{"formula": "AlN", "case": "Mg-Mg pair (Mg_Al–Mg_Al), energetically preferred configuration in each charge state", "xc": "DD-r²SCAN", "remark": "not checked against measurements", "lowest eigenvalue of the elastic dipole tensor in charge state 0 (positive for lattice expansion) [eV]": 5.6, "middle principal value of the elastic dipole tensor Pij at q = 0 (positive = expands the crystal) [eV]": 19.7, "maximum eigenvalue of the elastic dipole tensor Pij for q = 0 (positive = expansive) [eV]": 20.4}
{"formula": "MgO", "case": "substitutional Cu on the Mg site, charge -1, atom: Mg with 6 O at 2.00 to 2.11 Å, 4.2 Å from the defect", "xc": "r²SCAN ΔSCF", "remark": "such values missed their lab check, which had only other elements; the frozen core may make Mg's shifts 10 to 20% too large", "Mg 2p core-level shift relative to the perfect crystal [eV]": -0.56, "Mg 2p BE shift due to initial-state effects, relative to the perfect lattice [eV]": -0.50, "ΔEB(Mg 2p) due to final-state effects (vs. the pristine host) [eV]": -0.06}
{"formula": "ScAl", "sg": "Pm-3m", "case": "Y diffusion by exchange with a vacancy, Sc-substitutional, in a pair with V_Sc, rich limits at Δμi = 0 or zero vacancy formation energy, whichever is reached first, without other compounds", "xc": "optB86b-vdW on r²SCAN geometries", "remark": "the same calculation in r2SCAN missed its lab check; the whole cell distorts, so it may depend on the cell's size; an upper bound; diffusion in real samples may be far faster", "Q with thermal equilibrium vacancies (Sc-rich limit) [eV]": 2.63, "Q with thermal equilibrium vacancies (Al-rich limit) [eV]": 1.68}
{"formula": "(10-10) face of α-quartz SiO2 carrying 7.6 vicinal silanol groups per nm²", "case": "etch step (*O)2Si(OH)2 + H2O(g) → (*O)Si(OH)3 + *OH (H2O breaking the Si-O back bond; once the site has reacted with 1 H2O), 1.31 nm² surface cell", "xc": "r²SCAN+rVV10", "remark": "charges from the smooth valence density", "overall Bader (AIM) charge on the atoms of gas-phase origin at the TS geometry [e]": -0.05, "overall Bader (AIM) charge on the atoms of gas-phase origin with the products adsorbed on the surface [e]": -0.12}
{"formula": "AlCl3* → AlCl2* + Cl* on Ir(111) precovered with 4.8 AlCl/nm²", "case": "surface cell area 1.03 nm²", "xc": "harmonic transition-state theory on RPBE//rev-vdW-DF2", "log10 of the backward rate constant in site⁻¹ s⁻¹ at 300 °C and unit coverages": 9.7, "log10 of the reactive sticking probability at 300 °C, assuming no blocking by the layer": -2.6}
{"formula": "transition state of the gas-phase protolysis Pt(CH3)3Cp + N2H4 → Pt(NH2NH)(CH3)2Cp + CH4", "case": "on the singlet potential energy surface", "xc": "ωB97X-D3(BJ)", "abs(ν_imag) [cm-1]": 1546, "overall charge on the first reactant's atoms by Hirshfeld (stockholder) partitioning [e]": -0.06}
{"formula": "GaP (F-43m) with Cd on 6.25% of the Ga sites (1.5×10²¹ cm⁻³)", "case": "periodic array of neutral dopants, at the undoped r2SCAN lattice, no spin-orbit coupling", "xc": "r²SCAN", "remark": "the same calculation in HSE06 missed its lab check", "computed shift in bandgap energy from the undoped to the doped crystal (host-like band edges) [eV]": -0.064}
{"formula": "amorphous 4:1:1 indium-gallium-zinc oxide", "case": "In atom (with a share of the trapped electrons; neighbours O at 2.15, 2.20, 2.25 and 2.29 Å; nearest metal In at 2.90 Å; 2.04 Å from the defect) at an O vacancy holding one H (charge -1; as H on metal; the missing O was bonded to 4 In; nearest metals In at 1.6 Å, In at 2.0 Å, In at 2.3 Å, In at 2.7 Å and In at 3.8 Å)", "xc": "HSE06 on r²SCAN geometries", "remark": "such values missed their lab check, which had only other elements; a learned potential made the glass; it may ionize in a larger cell; metals trap two of the electrons, and in HSE06 such forms are almost never as stable as charge +1; the sign means little, as η is near 1", "QCC C_Q for In-115 [MHz]": 316, "η (EFG)": 0.92}